First-principles data

According to HSE06 on r2SCAN+rVV10 geometries, an 8-layer stack of WS2 in AbA BcB CaC AbA BcB CaC AbA BcB stacking (sites lettered from the bottom, anions in capitals) (remark: not checked against measurements) has a layer-projected weight of the conduction band minimum (CBM) on layer 3 from the bottom of 0.00 %, a layer-projected weight of the conduction band minimum (CBM) on layer 4 from the bottom of 0.00 %, a layer-projected weight of the conduction band minimum (CBM) on layer 5 from the bottom of 0.00 %, a layer-projected weight of the conduction band minimum (CBM) on layer 6 from the bottom of 0.00 %, a layer-projected weight of the conduction band minimum (CBM) on layer 7 from the bottom of 0.00 % and a layer-projected weight of the conduction band minimum (CBM) on layer 8 from the bottom of 0.00 %.